{"compound": "Ba2AuZrS5", "space_group": "No. 36", "method": "r²SCAN+rVV10", "total DOS at the Fermi energy calculated with SOC [per eV per atom]": 0.16}
{"compound": "Sr3Pt3Al", "space_group": "No. 63", "method": "DFT (r2SCAN)", "total DOS at the Fermi energy calculated with SOC [per eV per atom]": 0.44}
{"compound": "MoIr2Pt", "space_group": "No. 40", "method": "DFT (r2SCAN)", "total DOS at the Fermi energy calculated with SOC [per eV per atom]": 0.72}
{"compound": "CaLa6Te8", "space_group": "No. 225", "method": "r²SCAN+rVV10", "total DOS at the Fermi energy calculated with SOC [per eV per atom]": 0.34}
{"compound": "ordered Mg0.5Zn0.5Pt2Ga", "space_group": "No. 166", "method": "DFT (r2SCAN)", "total DOS at the Fermi energy calculated with SOC [per eV per atom]": 0.43}
{"compound": "ordered CaPt2Ga0.5Al1.5", "space_group": "No. 115", "method": "DFT (r2SCAN)", "total DOS at the Fermi energy calculated with SOC [per eV per atom]": 0.50}
{"compound": "TiNiBi", "space_group": "No. 51", "method": "r²SCAN+rVV10", "total DOS at the Fermi energy calculated with SOC [per eV per atom]": 0.52}
{"compound": "MnSbSe2", "space_group": "No. 11", "method": "r²SCAN+rVV10", "total DOS at the Fermi energy calculated with SOC [per eV per atom]": 0.32}
{"compound": "Cu3Sb", "space_group": "P63/mmc", "method": "DFT (r2SCAN)", "total DOS at the Fermi energy calculated with SOC [per eV per atom]": 0.24}
{"compound": "CuPtTaO6", "space_group": "No. 102", "method": "r²SCAN+U", "total DOS at the Fermi energy calculated with SOC [per eV per atom]": 0.33}
{"compound": "Zr5CoSb3", "space_group": "P63/mcm", "method": "DFT (r2SCAN)", "total DOS at the Fermi energy calculated with SOC [per eV per atom]": 0.53}
{"compound": "ordered SrRh2Sn1.5Ge0.5", "space_group": "No. 115", "method": "DFT (r2SCAN)", "total DOS at the Fermi energy calculated with SOC [per eV per atom]": 0.47}